Simulation summary

crystal; symmetry; case; measured; method; remark; result
Hf₃N; R-3c; Beᵢ; -; DFT (r2SCAN); -; "E_bind (single Be interstitial) -1.28 eV; change in cell volume induced by one extra beryllium atom 10.1 Å^3; change in total magnetization of the cell upon insertion of one Be atom 0.00 μ_B"
antifluorite dimagnesium carbide; -; Ptᵢ; -; the study of a defect (r²SCAN, against HSE06's band edges); -; "defect formation energy at mid-gap under the most favorable growth conditions 5.75 eV; formation energy of the interstitial with the Fermi level at midgap, referenced to the pure element 3.27 eV"
Ti₂Mo₂C₃; R-3m; -; -; DFT (r2SCAN); -; "volumetric mass density 6.93 g/cm^3; formation energy with respect to competing phases 23 meV per atom; E_coh 6.84 eV per atom; N(EF) 0.46 per eV per atom"
Pt5AlSb; P4/mmm; -; -; DFT (r2SCAN); -; atomic volume 16.7 A^3/atom
Ag₁₆Be₇NiGe₈S₃₂; C2; -; -; DFT (r2SCAN); -; "volumetric mass density 4.51 g/cm^3; formation energy with respect to competing phases 3 meV per atom; E_coh 3.67 eV per atom"
RbNaCdO2; C2/c; -; -; r²SCAN+rVV10; -; atomic volume 17.6 A^3/atom
CsHgBi; P6₃/mmc; -; -; r²SCAN+rVV10; -; atomic volume 41.9 A^3/atom
Li24CrNb7O28; P1; -; -; DFT (r2SCAN); -; formation energy from the elements -2.43 eV per atom
NiSnS; Pca2₁; -; -; r²SCAN+rVV10; -; atomic volume 16.8 A^3/atom
Cu3AsSe4; I-42m; (102) surface; -; RPBE; -; "RPBE adsorption energy of H -0.17 eV; *CH₃ adsorption energy ΔE from RPBE 0.53 eV; RPBE ΔΔE_ads (H − CH₃) -0.70 eV"
NiMn₂N₂; I4/mmm; neutral Va_N; -; DFT (r2SCAN); -; vacancy-induced Δμ_tot 2.76 μ_B
beta-tin monoselenide; -; -; SnSe (phase not stated): band gap = 0.9 eV (indirect, bulk); hybrid DFT (HSE06); -; calculated bandgap energy 0.48 eV
MgNiIn4; Cmcm; -; -; DFT (r2SCAN); -; "volumetric mass density 7.00 g/cm^3; formation energy with respect to competing phases 47 meV per atom; E_coh 2.76 eV per atom; N(EF) 0.34 per eV per atom"
Sc₁₅In₁₆TiS₄₈; P1; -; -; HSE06+D3; -; atomic volume 22.2 A^3/atom
Ta₂₄VW₇; Fmmm; -; -; DFT (r2SCAN); -; "volumetric mass density 16.94 g/cm^3; formation energy with respect to competing phases 12 meV per atom; E_coh 7.91 eV per atom; N(EF) 0.89 per eV per atom"
triiron nitride (Fe₃N); C222₁; (2 0 1) facet; -; RPBE; -; "RPBE adsorption energy of H -0.54 eV; RPBE adsorption energy of S -1.99 eV; RPBE adsorption energy difference E_ads(H) − E_ads(S) 1.45 eV"
antiperovskite Sc3InN; Pm-3m; (110) surface; -; DFT (r2SCAN); -; WF 2.80 eV
NdFeRu; Imma; (2 1 1) facet; -; r²SCAN+rVV10; -; WF 3.25 eV
Rb8Na16Sb7PSe32; I-42m; (001) surface; -; DFT (r2SCAN); -; specific surface energy 0.43 J/m²
Pt₈Te; I4/mmm; (1 1 2) facet; -; BEEF-vdW, on RPBE's structures; -; "energy of adsorption Ead of hydrogen at the BEEF-vdW level -0.36 eV; energy of adsorption Ead of sulfur at the BEEF-vdW level -1.37 eV; BEEF-vdW adsorption energy of H relative to that of S 1.00 eV"
Y₁₇Bi₆SbO₃₆; P1; -; -; r²SCANh; -; calculated bandgap energy 3.65 eV
Nb₁₆FeRu₈B₁₆; P1; treated as non-magnetic; -; DFT (r2SCAN); -; "volumetric mass density 8.57 g/cm^3; E_coh 6.81 eV per atom; N(EF) 0.519 per eV per atom"
Ag2GeO3; P212121; -; -; an optimally tuned hybrid (PBE-based); -; "tuned SR EXX fraction 39.1 %; spatial spread of the Wannier orbital on which the hybrid functional is tuned 0.72 Å²"
Ca₂Sn₂As₃P; C2; (3 0 -1) facet; -; r²SCAN+rVV10; perhaps lowered by a distortion; specific surface energy 0.63 J/m²